Simulation summary

compound & space group & case & functional & remark & result \\
\hline
m-hafnium oxide & - & Ru$_{\mathrm{i}}$ diffusion, path: the lowest for long-range travel within one plane, charge +1 & PBEsol & the supercell may bias an open shell's anisotropy; not checked against measurements & strain derivative of the migration barrier for biaxial strain in the (001) plane (tensile positive) 27 meV/%; change in migration barrier per unit tensile strain, uniaxial stress along [100] -88 meV/% \\
4H-silicon carbide & P6$_{3}$mc, #186 & Ta$_{\mathrm{i}}$ diffusion, path: the lowest for long-range travel within one plane, charge 0 & HSE06 & a rival form or path lies close; the supercell may bias an open shell's anisotropy; not checked against measurements & strain derivative of the migration barrier for biaxial strain in the (001) plane (tensile positive) -111 meV/%; min. dE_m/dε over orientations (uniaxial stress ∥ [100], tensile ε > 0) -81 meV/%; maximum strain derivative of the migration barrier over orientations, uniaxial stress along [100] (tensile strain positive) -18 meV/% \\